Calculated properties

Within r²SCAN, Mg<sub>4</sub>NiSc<sub>5</sub> (space group P4/mmm) (uniaxially strained by -1% along [001]) is found to have a lattice parameter a of 3.234 angstrom, a unit cell dimension c of 20.85 angstrom, a ρ of 2.900 g/cm^3, a mean NN distance of 3.043 angstrom, a minimum distance from Sc to its nearest neighbors of 2.727 angstrom and a longest Sc bond length in the first coordination shell of 3.238 angstrom.
In<sub>4</sub>LuNi<sub>2</sub>Y (space group Amm2) was studied in r²SCAN, where its lattice parameter a equals 7.312 angstrom, its b-axis lattice constant equals 4.275 angstrom, its unit cell dimension c equals 10.35 angstrom, its ρ equals 8.630 g/cm^3 and its mean NN distance equals 2.708 angstrom.
Al<sub>4</sub>Co<sub>5</sub>Ta (space group P4/mmm) was studied in r²SCAN, where its lattice parameter a equals 2.795 angstrom, its unit cell dimension c equals 15.04 angstrom, its ρ equals 8.250 g/cm^3, its mean NN distance equals 2.454 angstrom, its minimum distance from Al to its nearest neighbors equals 2.426 angstrom and its longest Al bond length in the first coordination shell equals 2.461 angstrom.
Within HSE06, AuK<sub>3</sub>Sn<sub>4</sub> (space group Pmmn) is found to have a lattice parameter a of 7.097 angstrom, a b-axis lattice constant of 12.68 angstrom, a unit cell dimension c of 6.601 angstrom, a ρ of 4.412 g/cm^3, a mean NN distance of 3.058 angstrom and a minimum distance from Sn to its nearest neighbors of 2.803 angstrom.
Within r²SCAN, N<sub>3</sub>TiVZr (space group P3m1) ((11-20) biaxial strain, ε = -4.5%) is found to have a lattice parameter a of 3.000 angstrom, a unit cell dimension c of 7.085 angstrom, a ρ of 6.695 g/cm^3, a mean NN distance of 2.038 angstrom, a minimum distance from Zr to its nearest neighbors of 2.144 angstrom and a longest Zr bond length in the first coordination shell of 2.245 angstrom.
Within r²SCAN, Ga<sub>5</sub>Ni<sub>2</sub>Pt<sub>2</sub>Ru (space group P4mm) (P = 2 GPa) is found to have a lattice parameter a of 3.033 angstrom, a unit cell dimension c of 14.44 angstrom, a ρ of 11.97 g/cm^3, a mean NN distance of 2.551 angstrom, a minimum distance from Ru to its nearest neighbors of 2.561 angstrom and a longest Ru bond length in the first coordination shell of 3.033 angstrom.
N<sub>8</sub>Pb<sub>3</sub>Si<sub>3</sub> (space group P-6) ((0001) biaxial strain, ε = +1.6%) was studied in HSE06, where its lattice parameter a equals 8.478 angstrom, its unit cell dimension c equals 3.176 angstrom, its ρ equals 6.870 g/cm^3, its mean NN distance equals 1.848 angstrom, its minimum distance from Pb to its nearest neighbors equals 2.075 angstrom and its longest Pb bond length in the first coordination shell equals 2.200 angstrom.
ordered Hf<sub>0.25</sub>Zr<sub>0.5</sub>Ti<sub>0.25</sub>N (space group Pmmm) was studied in r²SCAN, where its lattice parameter a equals 3.187 angstrom, its b-axis lattice constant equals 4.495 angstrom, its unit cell dimension c equals 6.365 angstrom, its ρ equals 8.467 g/cm^3 and its mean NN distance equals 2.236 angstrom.
Within r²SCAN, GaN<sub>3</sub>ScY (space group Imm2) (P = 5 GPa) is found to have a lattice parameter a of 3.185 angstrom, a b-axis lattice constant of 4.649 angstrom, a unit cell dimension c of 9.481 angstrom, a ρ of 5.810 g/cm^3, a mean NN distance of 2.186 angstrom and a minimum distance from Ga to its nearest neighbors of 2.115 angstrom.
Within PBEsol, CoCu<sub>2</sub>Ni<sub>2</sub> (space group P-3m1) is found to have a lattice parameter a of 2.474 angstrom, a unit cell dimension c of 10.18 angstrom, a ρ of 9.333 g/cm^3 and a mean NN distance of 2.453 angstrom.
ordered K<sub>2</sub>Na<sub>0.5</sub>Li<sub>0.5</sub>BP<sub>2</sub> (space group Cm) (P = 3 GPa) was studied in r²SCAN, where its lattice parameter a equals 11.64 angstrom, its b-axis lattice constant equals 4.768 angstrom, its unit cell dimension c equals 11.58 angstrom, its ρ equals 1.972 g/cm^3, its mean NN distance equals 2.331 angstrom and its minimum distance from B to its nearest neighbors equals 1.750 angstrom.
Si4CSn3 (space group R3m) (at 2 GPa) was studied in r²SCAN, where its lattice parameter a equals 3.972 angstrom, its unit cell dimension c equals 39.41 angstrom, its ρ equals 4.445 g/cm^3, its mean NN distance equals 2.356 angstrom, its minimum distance from Sn to its nearest neighbors equals 2.195 angstrom and its longest Sn bond length in the first coordination shell equals 2.570 angstrom.